DFT results

According to CCSD(T)//PBE0-D3(BJ), the gas-phase reaction W(CO)5(NMe3) → W(CO)5 + NMe3 has a BDE at 298 K of 157.7 kJ/mol.

According to PBE0-D3(BJ)//ωB97X-D3(BJ), H⁺ fragment ion production via e⁻ + MoH₂ → MoH + H⁺ + 2e⁻ in the gas phase (remark: not checked against measurements) has a thermodynamic energy threshold E_thr at 0 K of 15.94 eV.

According to scalar-relativistic LDA, the isolated neutral Sc–Co diatomic system (collision: head-on, energy: CM frame, electronic state: lowest found) (remark: not checked against measurements) has a closest-approach distance at 1000 eV of 0.506 Å and a closest-approach distance at 3000 eV of 0.3398 Å.

At the RPBE//rev-vdW-DF2 level, the decomposition of surface-bound NCCN to 2 surface-bound CN fragments on the Rh(211) facet shows an energy barrier for the surface reaction from the adsorbed initial state of 0.37 eV.

At the rev-vdW-DF2 level, the reaction SiClN(CH3)2* → SiN(CH3)2* + Cl* on Si-terminated ZrSi2(021) (axes c < a < b) (remark: this method missed its lab check; the barrier may be too low, as DFT didn't follow the whole path) shows an energy barrier for the surface reaction from the adsorbed initial state of 0.18 eV.

According to DFT-r2SCAN, niobium incorporated on the ruthenium sublattice (NbRu) in CsCl-type ruthenium aluminide (remark: not checked against measurements) has a defect relaxation volume of 7.3 Å³, a strain derivative of the formation energy under tensile biaxial strain in the (001) plane of -108 meV/% and a slope of defect formation energy vs. axial tensile strain, uniaxial stress in the [100] direction of -37 meV/%.

At the transition-state theory on rev-vdW-DF2//r²SCAN+rVV10 level, the reaction O-H* + TiCl4 → O-TiCl3* + HCl at a full inhibitor layer of aniline (bound by aniline + OH* → C6H6N* + H2O; 2.7 per nm²) on amorphous TiO2 with 4.1 OH per nm² (1.46 nm² cell, gas at 10 Pa) (remark: not checked against measurements; one patch of a glass that a learned potential made; with estimated vibrations) shows a log10 of the net rate per site in s⁻¹ at 150 °C, ignoring competing reactions of 3.6, a log10 of the net rate per site in s⁻¹ at 250 °C, ignoring competing reactions of 4.2 and a log10 of the net rate per site in s⁻¹ at 350 °C, ignoring competing reactions of 4.2.

According to ωB97X-D3(BJ), gaseous MoOS (name: oxosulfidomolybdenum) has a Hirshfeld charge of the molybdenum atom of 0.68 e, a Hirshfeld charge of the oxygen atom of -0.34 e, a Hirshfeld charge of the sulfur atom of -0.33 e, a spin population (Hirshfeld) of the molybdenum atom of 1.88, a spin population (Hirshfeld) of the oxygen atom of 0.01 and a spin population (Hirshfeld) of the sulfur atom of 0.12.

At the DLPNO-CCSD(T)/CBS//B3LYP-D4 plus ωB97M-V/SMD solvation with no outer waters level, C₂H₄NO₂⁻ binding to [Y(H₂O)₈]³⁺ in water to give [Y(C₂H₄NO₂)(H₂O)₆]²⁺ with release of 2 H₂O (ligand, in any protonation state: glycinate) (remark: the same calculation in ωB97M-V/SMD missed its lab check; the method's mean absolute error on like measurements is 9.5 log units) shows a log₁₀ K_bind (25 °C) of 11.6.

At the LAK on r²SCAN geometries level, an O atom (bonded to 2 In, 1 Ga and 1 Zn; 2.48 Å from the defect) at interstitial H (charge -1; as H on metal; nearest metals In at 1.8 Å, Zn at 1.9 Å, Ga at 2.7 Å, In at 2.9 Å and In at 3.3 Å) in amorphous oxide with a metal composition of In:Ga:Zn = 3:1:1 (remark: such values missed their lab check; a learned potential made the glass; usually not the lowest form at this charge) shows a nuclear quadrupole coupling constant C_Q of ¹⁷O of -3.40 MHz.

At the optB88-vdW//rev-vdW-DF2 level, Al(iPr-amd)(CH3) adsorbed on Cu(111) (iPr-amd: N,N'-diisopropylacetamidinate) (remark: the same calculation in rev-vdW-DF2 missed its lab check) shows a formation energy (reference phases: Al(s), CH₄(g), NH₃(g), H₂(g)) of 4.39 eV.

According to HISS, oxygen vacancy near the a-HfO₂/a-InGaZnO₄ interface (in the amorphous HfO₂, 1.9 Å away from interface 1) (remark: one site in one model; shallow levels aren't counted; includes a wider rearrangement of the stack; a lower structure may be missing) has a q for E_VBM ≤ EF ≤ E_CBM in a-InGaZnO₄ of 2 e.